With GGA-PBEsol, we obtain for Al4P2AsSb in Pmm2 (+1.5% uniaxial strain along [001]) a min. optical phonon freq. at Γ (imag. as negative) of 66.36 cm^-1.
Calculations on Fe3PtPd4Ni4 in Pmm2 with MACE-MPA-0 (machine-learned potential) yield a min. optical phonon freq. at Γ (imag. as negative) of 78.29 cm^-1.
Calculations on TaNb2C3 in P-3m1 with MACE-MPA-0 (machine-learned potential) yield a min. optical phonon freq. at Γ (imag. as negative) of 100.4 cm^-1.
Calculations on BaSrAsI in R3m with PET-OMAD-S (machine-learned potential) yield a min. optical phonon freq. at Γ (imag. as negative) of 54.12 cm^-1.
With GGA-PBEsol, we obtain for a free-standing 2D crystal of As2O3 a min. optical phonon freq. at Γ (imag. as negative) of 56.20 cm^-1.
Calculations on B1 AgCl (-1.5% (110) biaxial strain) with GGA-PBE yield a min. optical phonon freq. at Γ (imag. as negative) of 83.29 cm^-1, a direction-averaged optical dielectric constant of 4.972 and a n_avg (long-wavelength limit, mean over directions) of 2.230. As measured, unstrained AgCl (Fm-3m) has an electronic permittivity of 4 (table mostly at 300 K) and a refractive index of 2.0638 (at 600 nm, 297.05 K).
Calculations on YGa4N5 in R-3m with SevenNet-0 (machine-learned potential) yield a min. optical phonon freq. at Γ (imag. as negative) of -129.1 cm^-1.
Calculations on TaTi2NbSi8 in Amm2 with PET-OMAD-S (machine-learned potential) yield a min. optical phonon freq. at Γ (imag. as negative) of 123.5 cm^-1.
Calculations on wurtzite InSb with GGA-PBE yield a min. optical phonon freq. at Γ (imag. as negative) of 30.00 cm^-1.
With GGA-PBEsol, we obtain for WC-type NbN a min. optical phonon freq. at Γ (imag. as negative) of 525.7 cm^-1.
Calculations on Pb2SSe in P3m1 with GGA-PBEsol yield a min. optical phonon freq. at Γ (imag. as negative) of 33.13 cm^-1.
With SevenNet-l3i5+D3(BJ) (machine-learned potential), we obtain for ε-InSe a min. optical phonon freq. at Γ (imag. as negative) of 17.14 cm^-1.
Calculations on CaPb3 in Pm-3m with RPBE yield a min. optical phonon freq. at Γ (imag. as negative) of 31.64 cm^-1.
With GGA-PBEsol, we obtain for Ga2AlN3 in Imm2 (ε = +2% along [010], all other strain components zero) a min. optical phonon freq. at Γ (imag. as negative) of 174.6 cm^-1, a direction-averaged optical dielectric constant of 5.527 and a n_avg (long-wavelength limit, mean over directions) of 2.351.
Calculations on Rh2O3(II)-type Ga2O3 with GGA-PBE yield a min. optical phonon freq. at Γ (imag. as negative) of 127.3 cm^-1, a direction-averaged optical dielectric constant of 4.773 and a n_avg (long-wavelength limit, mean over directions) of 2.185. Measurements on Ga2O3 (C2/m) find a refractive index of 1.93. Measurements on Ga2O3 (β, C2/m) find an electronic permittivity of 3.53.
With GGA-PBEsol, we obtain for GaAlAs2 in P-4m2 (-4.5% (001) biaxial strain) a min. optical phonon freq. at Γ (imag. as negative) of 62.14 cm^-1.